{"compound": "V", "space_group": "Im-3m", "system": "N at an interstitial site (N_i), lowest-energy site, N coordinated by 6 V, relative to gas-phase N2", "method": "r2SCAN meta-GGA", "remark": "this method missed its lab check on heats of solution; run without spin, though r2SCAN would give the crystal moments", "E_sol (no ZPE) [eV]": -3.27, "ZPE-corrected solution energy [eV]": -3.24}